Calculated properties

With LDA, we obtain for 2D SnSe (monolayer, SnS prototype) (nonpolar phase at the polar phase's lattice constants, under -4% biaxial strain) (remark: not checked against measurements; it has no polar well) an energy relative to the polar form of 0.00 meV per 4-atom cell. Calculations on an SnS-type monolayer of GeS (at -2% biaxial strain, in a form with the polar displacement turned along the zigzag axis, on the polar form's lattice) with r2SCAN+rVV10 (remark: not checked against measurements; the gap closes away from the polar form, so it's sensitive to the k-mesh) yield an energy relative to the polar form of 773.01 meV per 4-atom cell. Calculations on 2D GeSe (monolayer, SnS prototype) (nonpolar phase at the polar phase's lattice constants, under -1% biaxial strain) with PBEsol (remark: not checked against measurements) yield an energy relative to the polar form of 19.99 meV per 4-atom cell. With HSE06 on r2SCAN+rVV10 geometries, we obtain for 2D SnTe (monolayer, SnS prototype) (at +4% strain along the armchair axis with the other axis held, in a form with no polar shift, on the polar form's lattice) (remark: not checked against measurements) an energy relative to the polar form of 74.05 meV per 4-atom cell.